Relaxed structures from a DFT study of N on O's site near the interface of amorphous Al2O3 on amorphous In3GaZn2O8

They can include metastable forms and reference structures, such as a clean host or a free molecule. Learned potentials proposed many of the starting structures, and made any amorphous part.

A periodic cell (Al104Ga20In60NO315Zn40, net moment 1 μB), relaxed in HSE06:
540
Lattice="11 11 0 -11 11 0 0 0 26.1985" pbc="T T T"
O -3.461 9.464 0.246
O 7.54 9.464 0.246
O 0.332 10.054 0.206
O 0.332 21.061 0.203
In -2.756 3.519 0.397
In -2.754 14.516 0.403
O -5.47 7.181 0.607
O 5.533 7.179 0.612
In 2.583 3.749 0.658
In 2.586 14.747 0.663
Zn -4.074 11.223 0.803
Zn 6.932 11.225 0.801
Zn -7.401 11.338 0.769
Zn 3.607 11.333 0.775
O -1.756 5.165 1.022
Ga -5.258 5.3 1.044
O -1.75 16.161 1.026
Ga -5.256 16.297 1.047
In 3.466 7.46 1.095
O 1.313 7.704 1.136
In -1.618 9.086 1.084
O -5.005 14.192 1.139
O 5.997 14.192 1.137
In 3.464 18.464 1.095
O 1.313 18.71 1.134
In -1.616 20.088 1.083
O 3.873 5.218 1.415
In 0.103 6.003 1.419
O 3.873 16.22 1.415
In 0.106 17.007 1.421
Zn 0.06 2.405 1.613
Zn 0.061 13.407 1.619
O -1.813 2.254 1.708
O -7.727 9.672 1.744
O 3.274 9.665 1.747
O -1.811 13.251 1.714
Zn -9.664 9.712 1.949
O -7.696 13.032 1.917
O 3.307 13.029 1.919
Zn 1.337 9.707 1.951
O 1.053 3.966 2.27
O 1.058 14.964 2.275
O -1.534 7.482 2.403
O -5.137 11.125 2.431
O 5.864 11.126 2.427
O -1.528 18.481 2.401
O -2.136 10.492 2.582
O 8.865 10.495 2.579
O -10.129 11.787 2.573
O 0.872 11.785 2.573
O -4.468 5.669 2.75
Zn -2.528 5.719 2.724
Zn -2.523 16.718 2.728
In -5.637 13.124 2.776
In 5.367 13.125 2.773
O -4.462 16.666 2.75
O -7.08 7.264 3.147
O 3.915 7.259 3.148
Zn 4.134 5.172 3.421
Zn 4.139 16.172 3.42
Zn -2.117 2.702 3.541
Ga -0.665 11.078 3.504
Ga 10.334 11.078 3.507
Ga -8.645 12.532 3.476
Ga 2.356 12.529 3.476
Zn -2.115 13.701 3.547
O 0.576 6.491 3.605
In -6.731 9.44 3.576
O 0.256 9.43 3.633
In 4.264 9.432 3.582
O 0.583 17.493 3.606
O 0.258 20.432 3.632
O -1.553 4.487 4.021
O -3.833 12.956 3.951
O 7.169 12.954 3.95
O -1.549 15.486 4.026
Ga -0.792 7.723 4.112
Ga -0.786 18.724 4.11
O -4.857 8.929 4.194
O 6.142 8.924 4.188
In -3.734 10.697 4.161
In 7.262 10.694 4.154
O -6.255 14.506 4.179
O 4.744 14.503 4.177
In 0.657 4.425 4.31
Zn 2.319 7.091 4.295
O -7.465 11.343 4.286
O 3.527 11.334 4.289
In 0.662 15.428 4.312
Zn 2.328 18.093 4.298
O -0.954 1.472 4.615
In -4.56 6.903 4.584
In 6.442 6.899 4.583
O -0.958 12.465 4.618
O 2.674 5.259 4.833
O 2.681 16.26 4.835
O 1.78 2.574 4.883
O 1.779 13.572 4.882
O -2.453 7.135 4.998
O -2.45 18.136 4.993
O -8.052 8.697 5.225
O 2.942 8.69 5.229
Zn 1.185 9.48 5.388
Zn 1.19 20.481 5.386
O -2.178 10.166 5.604
O 8.827 10.168 5.59
In -4.682 13.885 5.616
In 6.317 13.881 5.615
O -4.136 4.994 5.678
O -4.13 15.996 5.681
O -0.158 8.089 5.889
O -0.157 19.094 5.888
Zn -6.664 11.511 6.043
O -4.645 11.492 5.996
Zn 4.332 11.503 6.044
O 6.351 11.484 5.988
In -2.033 4.972 6.056
In -2.026 15.969 6.062
In 3.121 3.881 6.224
In 3.123 14.874 6.222
O 0.115 4.853 6.281
O -5.826 6.94 6.264
O 5.168 6.932 6.258
O 0.122 15.86 6.283
Zn 1.165 1.593 6.524
In -1.839 12.04 6.494
In 9.162 12.041 6.485
Zn 1.163 12.586 6.521
O -6.475 13.394 6.609
O 4.527 13.386 6.606
O -2.884 2.94 6.748
In -2.113 8.399 6.839
O -2.885 13.942 6.752
In -2.113 19.4 6.827
O -9.844 10.658 6.865
O 1.153 10.652 6.871
Zn 0.376 6.568 7.064
In 3.892 8.245 7.115
In -7.101 8.261 7.114
Zn 0.381 17.575 7.067
Zn -5.14 5.467 7.307
Zn -5.136 16.47 7.309
O -0.401 2.042 7.488
O -0.401 13.056 7.478
O -1.652 6.405 7.637
O -6.676 10.29 7.597
O 4.322 10.276 7.596
O -1.647 17.411 7.638
O 2.135 13.805 7.745
O 2.13 2.819 7.753
O 1.788 7.751 7.859
O 1.792 18.769 7.85
O -3.819 8.738 7.97
O 7.181 8.733 7.953
In -4.549 10.756 8.002
In 6.448 10.75 7.993
O 4.171 4.71 8.075
O 4.175 15.703 8.074
Ga 0.933 9.457 8.22
Ga 0.933 20.47 8.219
O 8.369 11.547 8.396
O -2.63 11.554 8.411
In -6.99 13.53 8.7
In 4.01 13.522 8.698
O -0.813 9.12 8.78
In 7.783 13.764 8.847
O -0.815 20.141 8.788
O -4.176 4.812 8.914
O -5.039 12.712 8.93
O 5.963 12.702 8.921
In -3.219 13.774 8.851
O -4.176 15.822 8.917
In 0.367 2.996 9.111
In 0.372 13.99 9.113
Zn -2.364 5.584 9.248
O -6.623 8.031 9.21
O 4.38 8.008 9.207
Zn -2.359 16.587 9.25
O -1.567 3.829 9.714
O -1.563 14.831 9.71
Zn 2.255 7.504 9.812
In 6.555 8.131 9.845
O -9.165 9.644 9.826
O 1.842 9.625 9.826
In -7.03 10.096 9.85
In 3.976 10.077 9.848
Zn 2.277 18.522 9.797
In -4.446 8.141 9.865
In 4.799 5.216 10.039
O 3.306 12.037 9.976
O -7.71 12.051 9.974
In 4.819 16.196 10.039
O -4.919 10.168 10.174
O 6.084 10.155 10.166
In -1.74 11.102 10.213
In 9.269 11.081 10.189
O -0.113 1.292 10.331
Ga -0.867 8.056 10.337
O -0.095 12.273 10.307
Ga -0.858 19.056 10.336
O 1.789 3.77 10.391
O -2.51 7.19 10.405
O 1.838 14.752 10.356
O -2.507 18.196 10.403
O 0.505 6.914 10.634
O 0.522 17.916 10.598
Zn -9.458 11.435 10.663
Zn 1.554 11.42 10.651
O 4.616 14.249 10.707
O -6.406 14.268 10.708
Zn 5.955 12.637 10.924
Zn -5.053 12.654 10.93
O -3.036 12.692 10.898
O 7.969 12.672 10.886
O 3.186 6.32 11.048
O 3.208 17.321 11.024
O -5.008 6.51 11.127
O 5.981 6.522 11.124
O -1.179 9.515 11.519
O -1.177 20.509 11.522
Ga -8.036 13.821 11.568
Ga 2.98 13.799 11.561
In 1.389 5.334 11.846
In 1.429 16.336 11.791
In -1.798 2.972 11.881
In -1.813 14.002 11.902
O -7.294 9.524 12.007
O 3.713 9.532 12.015
Zn -3.158 6.411 12.152
Zn -3.179 17.441 12.154
In -6.533 7.479 12.281
In 4.456 7.482 12.29
O 2.106 12.331 12.296
O -8.907 12.354 12.303
O -0.114 14.973 12.349
O -0.174 4.003 12.436
O -3.061 4.548 12.622
O -3.098 15.566 12.588
O -4.792 8.544 12.718
O 6.202 8.535 12.734
O -5.699 12.21 12.676
O 5.349 12.216 12.694
O 2.879 4.144 12.844
Zn -5.501 10.327 12.789
Zn 5.505 10.328 12.808
O 2.907 15.136 12.824
O -0.979 1.421 13.311
Ga -1.102 8.973 13.304
O -0.978 12.422 13.289
Ga -1.102 19.976 13.31
O -2.33 7.593 13.509
O -2.328 18.59 13.524
Ga 0.842 1.457 13.603
Ga 0.839 12.438 13.58
O 0.603 8.4 13.746
In -8.549 9.442 13.659
In 2.452 9.452 13.665
O 0.605 19.397 13.736
O 0.905 16.699 13.931
O 0.858 5.689 14.003
O 3.393 7.537 14.015
O 3.409 18.529 14.005
Al 0.027 15.213 14.069
Al -0.054 4.226 14.161
Ga -5.149 13.023 14.2
Ga 5.895 13.038 14.215
O -5.359 14.867 14.246
Al -3.491 4.212 14.298
O 5.67 14.881 14.259
Al -3.523 15.206 14.276
Zn 3.821 4.481 14.387
O -3.345 13.382 14.407
Zn 3.838 15.48 14.374
O 7.701 13.415 14.468
In -3.901 8.513 14.598
In 7.085 8.498 14.609
O -9.646 10.968 14.562
O 1.345 10.97 14.568
O 0.935 2.896 14.744
O -4.667 10.459 14.681
O 6.338 10.454 14.693
O 0.988 13.892 14.699
O -1.592 9.951 14.82
O 9.414 9.952 14.827
N -1.614 15.527 14.84
Al 0.724 18.08 14.926
Al 0.723 7.101 14.952
O -1.562 4.492 15.052
In -1.895 12.098 15.179
In 9.142 12.09 15.216
O -3.799 16.745 15.322
O -3.73 5.694 15.372
O -7.962 9.37 15.73
O 3.037 9.39 15.738
O -0.807 18.28 15.849
O 4.023 5.778 15.918
O -0.82 7.268 15.862
Al -7.382 7.625 15.852
Al 3.611 7.641 15.866
O -5.775 12.569 15.935
O 5.242 12.575 15.939
O 4.04 16.767 15.917
Al -2.081 17.018 15.883
Al -2.04 5.968 15.961
O -5.393 7.678 15.954
O 5.583 7.701 15.975
O 1.894 6.885 16.219
O 1.899 17.857 16.194
O 3 3.536 16.294
Al -1.255 8.979 16.301
Al -9.189 10.533 16.267
Al 1.8 10.542 16.277
Al -4.864 11.068 16.299
Al 6.142 11.068 16.307
O 3.005 14.53 16.288
Al -1.245 19.975 16.301
Al -5.243 5.857 16.405
Al 5.739 5.87 16.402
Al 1.218 2.652 16.506
Al 1.207 13.662 16.458
O -2.942 8.495 16.62
O 8.063 8.469 16.617
O -0.65 13.124 16.613
O -0.62 2.075 16.686
Al 2.36 5.202 16.708
Al 2.373 16.192 16.713
O -3.185 11.425 16.788
O 7.824 11.413 16.796
O 0.264 9.738 16.944
O -8.955 12.151 16.887
O 1.998 12.164 16.905
O 0.272 20.739 16.94
O 0.638 4.324 17.045
Al -6.468 13.876 16.959
Al 4.536 13.875 16.963
O 0.647 15.306 17.059
O -5.272 15.19 17.217
O 5.727 15.188 17.237
Al -1.227 3.594 17.393
O -5.518 9.851 17.397
O 5.483 9.862 17.413
O -2.132 16.137 17.43
O -2.115 5.176 17.545
Al -4.478 8.283 17.494
Al 6.52 8.287 17.498
Al -1.232 14.573 17.451
O 8.037 13.903 17.831
O -7.174 7.758 17.866
O 3.819 7.769 17.874
O -2.97 13.894 17.869
O -4.389 6.419 17.969
O -4.384 17.415 17.965
Al -3.741 4.472 18.118
Al -3.742 15.475 18.098
O -8.424 10.273 18.222
O 2.567 10.287 18.223
Al -6.932 9.413 18.34
Al 4.06 9.423 18.344
Al 7.907 12.248 18.347
Al -3.1 12.235 18.353
O 2.525 5.322 18.459
O 4.186 13.047 18.459
O -6.802 13.05 18.46
O 2.531 16.318 18.465
Al 0.812 9.644 18.683
Al -8.466 12.151 18.714
Al 2.521 12.161 18.727
Al 0.818 20.639 18.675
O 1.419 2.59 18.813
O 1.41 13.591 18.873
Al 2.679 6.981 18.96
Al 2.688 17.979 18.962
Al 1.083 4.389 19.086
Al 1.092 15.388 19.098
O -0.807 3.515 19.187
O 1.305 8.027 19.174
O -4.207 8.56 19.249
O -4.548 11.622 19.168
O 6.456 11.639 19.166
O -0.822 14.51 19.218
O 1.306 19.016 19.162
O 6.796 8.558 19.25
O -0.868 9.116 19.284
O -0.862 20.114 19.281
O -1.679 11.907 19.366
O 9.318 11.909 19.365
O 0.009 16.768 19.445
Al -0.123 1.873 19.541
O 0.022 5.779 19.453
O -10.233 11.224 19.567
O 0.761 11.221 19.593
Al -0.124 12.872 19.589
Al -3.811 6.832 19.696
Al -3.808 17.827 19.693
O -3.523 4.773 19.873
Al -0.36 7.464 19.916
O -3.508 15.782 19.858
Al -0.354 18.459 19.91
Al -1.585 5.067 19.951
O -2.099 6.835 20.034
Al -5.938 12.575 19.971
Al 5.058 12.577 19.971
Al -1.586 16.066 19.991
O -2.095 17.834 20.036
O -6.496 9.393 20.136
O 4.502 9.396 20.137
Al -4.647 10.023 20.287
Al 6.352 10.025 20.282
Al -1.532 10.381 20.27
Al 9.464 10.381 20.261
O -7.665 11.913 20.401
O 3.334 11.915 20.407
O 3.407 6.806 20.553
O 3.405 17.81 20.561
O 1.813 4.34 20.908
O -5.095 6.424 20.877
O 5.908 6.421 20.874
O 1.805 15.354 20.927
O -5.102 13.872 20.969
O 5.887 13.871 20.973
O -3.05 10.241 21.06
O 7.949 10.238 21.055
O 0.424 1.925 21.279
Al -6.199 7.804 21.294
Al 4.8 7.802 21.291
O 0.415 12.92 21.32
Al -4.891 15.671 21.33
Al 6.112 15.67 21.327
O -5.451 11.406 21.386
O 5.548 11.403 21.383
Al -7.23 10.515 21.477
Al 3.772 10.518 21.479
Al -10.071 11.211 21.468
Al 0.929 11.205 21.492
O -1.188 4.66 21.63
Al 2.917 5.524 21.649
O 0.125 7.453 21.628
O 2.059 9.848 21.564
O -8.945 9.85 21.552
O 0.135 18.443 21.623
O 10.385 10.43 21.742
O -1.18 15.654 21.654
Al 2.919 16.532 21.665
O -0.618 10.426 21.756
O -4.862 8.831 21.956
O 6.136 8.827 21.956
Al 1.347 3.122 22.092
Al 1.35 14.126 22.107
O 4.335 4.6 22.217
O 4.332 15.6 22.224
Al -4.513 12.715 22.304
Al 6.486 12.713 22.303
Al 1.673 8.173 22.395
Al 1.674 19.18 22.393
Al 0.08 5.777 22.52
Al 0.092 16.778 22.54
O -7.403 8.296 22.583
O 3.596 8.281 22.585
Al -3.474 9.606 22.646
Al 7.524 9.605 22.642
O -2.855 13.318 22.702
O 8.143 13.318 22.694
O -3.847 4.876 22.836
O 1.854 6.323 22.807
O -3.845 15.876 22.837
O 1.862 17.335 22.826
Al -2.201 4.129 22.984
O -8.267 13.438 23.016
O 2.734 13.431 23.023
Al -2.203 15.123 22.999
O 0.605 4.066 23.335
O -7.045 10.94 23.287
O 3.958 10.936 23.29
Al -0.592 9.999 23.443
O -10.008 11.434 23.433
O 0.995 11.422 23.449
O 0.619 15.074 23.353
Al -0.59 21.008 23.431
O -2.066 8.912 23.468
Al -6.882 14.417 23.521
Al 4.119 14.413 23.523
O -2.063 19.916 23.46
O -3.996 11.105 23.56
O 7.002 11.102 23.555
O -5.44 13.401 23.689
O 5.56 13.399 23.69
O -1.228 5.902 23.755
O -1.222 16.909 23.766
O 0.705 8.811 23.863
Al -8.377 11.876 23.878
Al 2.628 11.87 23.888
O 0.705 19.821 23.859
O 4.966 6.446 24.096
O -6.034 6.455 24.087
Al -4.491 5.775 24.239
Al -6.899 7.921 24.212
Al 4.103 7.914 24.213
Al -4.488 16.774 24.243
Al -5.615 10.817 24.334
Al 5.388 10.812 24.335
Al -2.48 12.514 24.26
Al 8.526 12.525 24.255
Al -1.799 7.392 24.412
Al -1.799 18.4 24.412
O -1.678 3.369 24.603
O -1.197 11.325 24.568
O 9.804 11.329 24.56
O -1.675 14.369 24.611
O -3.491 7.128 24.837
O -5.653 9.114 24.805
O 5.346 9.109 24.808
O -3.49 18.131 24.836
Al 0.057 3.829 24.969
Al 0.059 14.829 24.981
O 2.779 8.051 25.349
O -7.009 14.39 25.304
O 3.991 14.387 25.305
O 2.779 19.059 25.348
Al 0.51 0.593 25.351
Al 0.512 11.589 25.358
O -4.426 4.635 25.589
Al 0.977 8.404 25.623
O -8.672 11.612 25.55
O 2.331 11.608 25.561
O -3.56 12.792 25.649
O 7.441 12.793 25.644
Al -5.334 13.581 25.593
Al 5.667 13.578 25.592
O -4.421 15.632 25.591
Al 0.977 19.412 25.621
O -0.785 7.779 25.791
Al -4.498 8.221 25.814
Al 6.503 8.221 25.817
O -5.831 11.763 25.824
O 5.172 11.76 25.825
O -0.783 18.788 25.789
O 0.427 2.308 25.852
O 0.43 13.306 25.858
O 1.008 4.919 25.978
O 1.011 15.919 25.988
